SrMg2Zn2(100) (space group I4/mmm, no. 139), 13.3 Å thick layer / r2SCAN+rVV10 / surface formation energy: 0.91 J m-2
PtAg3 (space group Pm-3m), Pd substituting for Pt, 1 in 8 / HSE06 / substitutional energy: -0.37 eV
γ-Mg2GeO4, Cd substituting for Ge, 1 of 8 replaced / r2SCAN+rVV10 / substitutional energy: 6.93 eV
SnSeTe (space group P21/m) / HSE06 / DOS within ~0.4 eV of EF: 0.175 states/eV per atom
Mg2HfTi3O10 (space group Cm) / r2SCAN-L / calculated Eg: 3.06 eV
Ti4NiGaN2(11-20) (space group P-6m2, no. 187), 5.9 Å thick layer / PBEsol / surface formation energy: 2.23 J m-2
AuAl (space group P4/nmm), (001) surface, 15.8 Å film / PBEsol / DOS within ~0.2 eV of EF: 0.248 states/eV per atom
In3AlSb4 (space group Amm2, no. 38), neutral Sb vacancy (next to 2 Al and 2 In), 32-atom simulation cell / LDA / calculated energy gap between occupied and unoccupied states: 0.000 eV